Within B3LYP-D4/C-PCM, the reaction intermediate for Si–Ge bond cleavage by HF2⁻ in the SiGe cluster model SiH(SiH3)2-GeH3 in aqueous solution (3 further explicit waters, etchant at 1 mol/L, associative path; at this point: adduct) is found to have a Si-Ge distance (bond to the leaving group) of 2.527 Å, a Si-F distance (new bond) of 1.975 Å and an angle between the new bond and the bond to the leaving group of 176 degrees. Within B3LYP-D4/C-PCM, the first intermediate in the aqueous oxidation of the Si-Ge bond of SiH(GeH3)(OH)-GeH3 (a cluster model of SiGe) by H2O2 (3 further explicit waters, etchant at 1 mol/L, multistep oxidation; at this point: adduct) is found to have a Si-Ge distance (bond to the leaving group) of 2.415 Å. the intermediate in the aqueous cleavage of the Si-Ge bond of Si(GeH3)(OH)2-GeH3 (a cluster model of SiGe) by water (helped by F⁻) (3 further explicit waters, etchant at 1 mol/L, direct path with no adduct; at this point: with the bond broken and a new group on the center) was studied in B3LYP-D4/C-PCM, where its Si-Ge distance (bond to the leaving group) equals 4.453 Å. the second transition state in the aqueous oxidation of the Si-Ge bond of Si(GeH3)3-GeH3 (a cluster model of SiGe) by H2O2 (3 further explicit waters, etchant at 1 mol/L, multistep oxidation; at this point: Ge-O forms, Si-Ge breaks and O-O breaks) was studied in B3LYP-D4/C-PCM, where its Si-Ge distance (bond to the leaving group) equals 2.464 Å and its magnitude of the imaginary frequency equals 398 cm-1. Within B3LYP-D4/C-PCM, the transition state in the aqueous oxidation of the Si-Ge bond of SiH3-GeH3 (a cluster model of SiGe) by peracetic acid (3 further explicit waters, etchant at 1 mol/L, one-step oxidation; at this point: Si-O forms, Ge-O forms, Si-Ge breaks, O-O breaks and H transfer) is found to have a Si-Ge distance (bond to the leaving group) of 2.492 Å, a magnitude of the imaginary frequency of 510 cm-1, a Si-O distance (forming bond) of 1.849 Å and an angle between the forming bond and the bond to the leaving group of 73 degrees. Within B3LYP-D4/C-PCM, the third transition state in the aqueous cleavage of the Si-Ge bond of Si(OSiH3)(GeH3)2-GeH3 (a cluster model of SiGe under its native oxide) by HF2⁻ (3 further explicit waters, etchant at 1 mol/L, associative path; at this point: Si-F forms and H transfer) is found to have a Si-Ge distance (bond to the leaving group) of 6.610 Å, a magnitude of the imaginary frequency of 82 cm-1, a Si-F distance (forming bond) of 2.344 Å and an angle between the forming bond and the bond to the leaving group of 42 degrees. Within B3LYP-D4/C-PCM, the first intermediate species in the mechanism by which HF2⁻ splits the Si–Ge linkage of SiHF2–GeH3 (a molecular cluster model of SiGe) in water (3 further explicit waters, etchant at 1 mol/L, associative path; at this point: adduct) is found to have a Si-Ge distance (bond to the leaving group) of 2.400 Å. Within B3LYP-D4/C-PCM, the second transition state in the aqueous oxidation of the Si-Ge bond of SiH(GeH3)2-GeH3 (a cluster model of SiGe) by peracetic acid (3 further explicit waters, etchant at 1 mol/L, multistep oxidation; at this point: Ge-O forms, Si-Ge breaks, O-O breaks and 2 H transfers) is found to have a Si-Ge distance (bond to the leaving group) of 2.484 Å and a magnitude of the imaginary frequency of 489 cm-1.